According to HSE06 on r²SCAN geometries, a Zn atom (with a share of the trapped electrons; neighbours O at 2.00, 2.02 and 2.03 Å; nearest metal Ga at 2.46 Å; 1.57 Å from the defect) at an O vacancy (charge 0; the missing O was bonded to 1 In, 1 Ga and 1 Zn; nearest metals Ga at 1.4 Å, Zn at 1.6 Å, In at 2.1 Å, Zn at 3.3 Å and Zn at 3.4 Å) in amorphous In-Ga-Zn-O (In:Ga:Zn = 5:1:3) (remark: such values missed their lab check; a learned potential made the glass) has a zinc-67 quadrupolar coupling C_Q of 12.6 MHz and an EFG asymmetry parameter η of 0.64.

At the HSE06 on r²SCAN geometries level, a Zn atom (bonded to 5 O; to 4 O without the defect; 3.92 Å from the defect) at an O vacancy (charge 0; the missing O was bonded to 1 In and 3 Zn; nearest metals Zn at 1.7 Å, Zn at 1.8 Å, In at 2.2 Å, Zn at 2.7 Å and In at 3.0 Å) in amorphous In-Zn oxide (In:Zn = 1:2) (remark: such values missed their lab check; a learned potential made the glass; it may ionize in a larger cell; includes a lasting rearrangement of the glass) shows a zinc-67 quadrupolar coupling C_Q of 18.6 MHz.

According to r²SCAN, a Zn atom (bonded to 4 O; 3.19 Å from the defect) at an O vacancy holding two H (charge 0; as two H on metals; the missing O was bonded to 1 Ga and 3 Zn; nearest metals Ga at 1.8 Å, Zn at 2.0 Å, Zn at 2.7 Å, Zn at 2.8 Å and Zn at 3.1 Å) in amorphous Ga-Zn oxide (Ga:Zn = 1:5) (remark: such values missed their lab check; a learned potential made the glass) has a zinc-67 quadrupolar coupling C_Q of 16.3 MHz and an EFG asymmetry parameter η of 0.84.

According to r²SCAN, a Zn atom (bonded to 4 O; 2.64 Å from the defect) at interstitial H (charge -1; as a hydroxyl; nearest metals Zn at 2.5 Å, In at 2.5 Å, Zn at 2.5 Å, Zn at 2.6 Å and In at 2.7 Å) in amorphous In-Ga-Zn oxide (In:Ga:Zn = 2:1:3) (remark: such values missed their lab check; a learned potential made the glass; it may ionize in a larger cell; metals trap two of the electrons, and in HSE06 such forms are almost never as stable as charge +1) has a zinc-67 quadrupolar coupling C_Q of 18.3 MHz and an EFG asymmetry parameter η of 0.51.

According to r²SCAN with semicore states, a Zn atom (bonded to 4 O at 1.88 to 2.01 Å) in amorphous Ga-Zn oxide (Ga:Zn = 2:1) (defect-free, quenched sample 7) (remark: such values missed their lab check; a learned potential made the glass) has a zinc-67 quadrupolar coupling C_Q of -28.9 MHz.

At the LAK on r²SCAN geometries level, a Zn atom (bonded to 4 O; 3.44 Å from the defect) (the higher in coupling of 2 such) at an O vacancy holding two H (charge +2; as one H on metal and a hydroxyl; the missing O was bonded to 2 Ga and 1 Zn; nearest metals Zn at 1.7 Å, Ga at 1.8 Å, Ga at 3.0 Å, Ga at 3.1 Å and Ga at 3.6 Å) in amorphous gallium zinc oxide with an atomic Ga:Zn ratio of 1:1 (remark: such values missed their lab check; a learned potential made the glass; includes a lasting rearrangement of the glass) shows a zinc-67 quadrupolar coupling C_Q of 23.2 MHz.

At the LAK on r²SCAN geometries level, a Zn atom (bonded to 4 O at 1.93 to 2.08 Å) in amorphous In-Zn oxide (In:Zn = 1:3) (defect-free, quenched sample 5) (remark: such values missed their lab check; a learned potential made the glass) shows a zinc-67 quadrupolar coupling C_Q of 33.6 MHz.

According to HSE06 on r²SCAN geometries, a Zn atom (bonded to 4 O; to 5 O without the defect; 2.71 Å from the defect) at interstitial H (charge +1; as a hydroxyl; nearest metals Ga at 2.3 Å, Zn at 2.4 Å, Ga at 2.4 Å, Ga at 2.6 Å and Zn at 2.7 Å) in amorphous gallium zinc oxide with an atomic Ga:Zn ratio of 1:2 (remark: such values missed their lab check; a learned potential made the glass) has a zinc-67 quadrupolar coupling C_Q of 18.8 MHz.

According to HSE06 on r²SCAN geometries, a Zn atom (bonded to 4 O; 3.71 Å from the defect) at an O vacancy holding one H (charge -1; as H on metal; the missing O was bonded to 2 Ga and 2 Zn; nearest metals Zn at 1.8 Å, Zn at 2.2 Å, Ga at 2.7 Å, Ga at 3.1 Å and Ga at 3.4 Å) in amorphous In-Ga-Zn-O (In:Ga:Zn = 1:3:6) (remark: such values missed their lab check; a learned potential made the glass; it may ionize in a larger cell; metals trap two of the electrons, and in HSE06 such forms are almost never as stable as charge +1) has a zinc-67 quadrupolar coupling C_Q of 29.7 MHz.

According to LAK on r²SCAN geometries, a Zn atom (bonded to 5 O; to 4 O without the defect; 3.35 Å from the defect) at an O vacancy holding two H (charge 0; as two H on metals; the missing O was bonded to 3 In; nearest metals In at 1.8 Å, In at 2.2 Å, In at 2.3 Å, In at 3.1 Å and In at 3.3 Å) in amorphous indium zinc oxide with an atomic In:Zn ratio of 5:1 (remark: such values missed their lab check; a learned potential made the glass; includes a lasting rearrangement of the glass) has a zinc-67 quadrupolar coupling C_Q of 18.5 MHz.

According to HSE06 on r²SCAN geometries, a Zn atom (neighbours O at 1.93, 1.99 and 2.04 Å; H at 1.62 Å; nearest metal Zn at 2.81 Å; 1.62 Å from the defect) at an O vacancy holding one H (charge +1; as H on metal; the missing O was bonded to 2 In and 2 Zn; nearest metals Zn at 1.8 Å, Zn at 2.0 Å, In at 2.1 Å, In at 3.0 Å and In at 3.7 Å) in amorphous indium zinc oxide with an atomic In:Zn ratio of 2:1 (remark: such values missed their lab check; a learned potential made the glass; includes a lasting rearrangement of the glass) has a zinc-67 quadrupolar coupling C_Q of 35.5 MHz and an EFG asymmetry parameter η of 0.52.

According to HSE06 on r²SCAN geometries, a Zn atom (bonded to 4 O; 2.49 Å from the defect) at interstitial H (charge +1; as a hydroxyl; nearest metals Zn at 2.5 Å, Zn at 2.5 Å, Zn at 2.5 Å, In at 2.7 Å and In at 2.8 Å) in amorphous indium zinc oxide with an atomic In:Zn ratio of 1:1 (remark: such values missed their lab check; a learned potential made the glass; includes a lasting rearrangement of the glass) has a zinc-67 quadrupolar coupling C_Q of 13.7 MHz.

According to LAK on r²SCAN geometries, a Zn atom (bonded to 4 O; 3.45 Å from the defect) at an O vacancy holding one H (charge +1; as H on metal; the missing O was bonded to 1 In and 3 Zn; nearest metals Zn at 2.0 Å, Zn at 2.2 Å, In at 2.6 Å, Zn at 2.7 Å and Zn at 3.2 Å) in amorphous indium zinc oxide with an atomic In:Zn ratio of 1:5 (remark: such values missed their lab check; a learned potential made the glass) has a zinc-67 quadrupolar coupling C_Q of 11.1 MHz.

At the HSE06 on r²SCAN geometries level, a Zn atom (bonded to 5 O; 3.20 Å from the defect) at an O vacancy with one H 2.2 Å away (charge -1; as H on metal; the missing O was bonded to 2 Ga and 1 Zn; the metals nearest to the vacant site are Ga at 1.6 Å, Zn at 1.7 Å, Ga at 2.7 Å, Zn at 3.1 Å and Zn at 3.2 Å) in amorphous In-Ga-Zn-O (In:Ga:Zn = 1:1:2) (remark: such values missed their lab check; a learned potential made the glass; metals trap two of the electrons, and in HSE06 such forms are almost never as stable as charge +1; includes a lasting rearrangement of the glass; the sign means little, as η is near 1) shows a zinc-67 quadrupolar coupling C_Q of -30.8 MHz.

At the r²SCAN level, a Zn atom (neighbours O at 1.92, 1.96 and 2.05 Å; H at 1.83 Å; nearest metal Ga at 2.61 Å; 1.83 Å from the defect) at an O vacancy holding one H (charge -1; as H on metal; the missing O was bonded to 1 In, 1 Ga and 2 Zn; nearest metals Zn at 1.9 Å, Zn at 2.0 Å, Ga at 2.2 Å, In at 2.2 Å and Ga at 3.4 Å) in amorphous In-Ga-Zn-O (In:Ga:Zn = 1:4:1) (remark: such values missed their lab check; a learned potential made the glass; metals trap two of the electrons, and in HSE06 such forms are almost never as stable as charge +1; includes a lasting rearrangement of the glass) shows a zinc-67 quadrupolar coupling C_Q of -14.1 MHz and an EFG asymmetry parameter η of 0.89.

According to LAK on r²SCAN geometries, a Zn atom (bonded to 4 O and 1 H; to 4 O without the defect; 1.85 Å from the defect) at interstitial H (charge -1; as H on metal; nearest metals Ga at 1.6 Å, Zn at 1.9 Å, Ga at 3.0 Å, Ga at 3.2 Å and Ga at 3.2 Å) in amorphous gallium zinc oxide with an atomic Ga:Zn ratio of 5:1 (remark: such values missed their lab check; a learned potential made the glass; usually not the lowest form at this charge) has a zinc-67 quadrupolar coupling C_Q of -13.6 MHz.